Computed values

According to MACE-MPA-0 (machine-learned potential), ordered In0.5Ga0.5P0.5As0.5 (R3m, No. 160) (+1.5% biaxial strain in the (0001) plane) has a volume of 25.8 Å³/atom.
According to LDA, ordered Hf0.25Ti0.75O2 (P2/m, No. 10) (-1.5% biaxial strain in the (001) plane) has a calculated smallest direct gap of 2.056 eV.
At the PET-OMat-S (machine-learned potential) level, In2GaAsSb2 (Imm2) shows a shear modulus (Hill average) of 22.61 GPa, a Young's modulus (Hill average) of 57.57 GPa, a Poisson's ratio (Hill average) of 0.273, a Vickers hardness (empirical estimate) of 3.414 GPa, a longitudinal speed of sound in a polycrystal of 3.677 km/s and a transverse speed of sound in a polycrystal of 2.055 km/s.
According to r2SCAN, CrSnO4 (P21/c) has a largest spin moment on one atom of 0.000 μB.